Computed values

Within r2SCAN+rVV10, In4Se3S [P6_3mc] is found to have an aa component of the lattice thermal conductivity tensor at 300 K (BTE with r2SCAN force constants) of 11.09 W/mK, a lattice thermal conductivity along the b axis at 300 K (BTE, r2SCAN) of 11.09 W/mK, a r2SCAN BTE lattice thermal conductivity along c at 300 K of 0.85 W/mK, a phonon MFP at 50% of cumulative κ_L at 300 K from the Boltzmann transport equation with r2SCAN of 79.9 nm, an average LTC at 300 K excluding isotope scattering, from r2SCAN Boltzmann transport calculations of 7.82 W/mK and a 4ph scattering rate Γ_4ph normalised by the total rate for heat-carrying modes at 300 K (BTE with r2SCAN force constants) of 15.0 %.